Formula	Symmetry	System	Method	Remark	Result
Sc3Ti5C8	R-3m	-	PET-OMat-S (machine-learned potential)	-	E_f -0.6 eV atom⁻¹
Mo3WO12	Cm, No. 8	(001) in-plane biaxial strain of +2%	rev-vdW-DF2	doubtful	effective mass of electrons 1.10 m₀
InSb3Se2Te4	Imm2	-	DFT (r2SCAN)	-	E_f 0.0 eV atom⁻¹
ZrHfSe2Te2	P2/m, No. 10	-1.5% strain applied along the [100] axis	vdW-DF3-opt1	-	E_strained − E_unstrained 0.833 meV/atom; axial stress under uniaxial loading (tensile positive) -0.605 GPa
Ba3NiO4	R-3c, No. 167	(0001) in-plane biaxial strain of -0.5%	HLE16	-	magnetic moment 0.2 Bohr magnetons per atom
MoRu6Co3	P3m1	-	DFT-PBEsol	-	density of states within about 0.2 eV of the Fermi energy 1.005 states/eV per atom; spin polarisation near the Fermi level -7.24 %; maximum local spin moment 1.430 μB
pentaboron nonahydride	I4mm, No. 107	-	DFT (LDA)	doubtful	directional harmonic mean hole mass ⟨1/m_h*⟩⁻¹ 2.124 m₀
ScZnAlSn	Pmmm, No. 47	-	DFT-PBEsol	-	B_0 80 GPa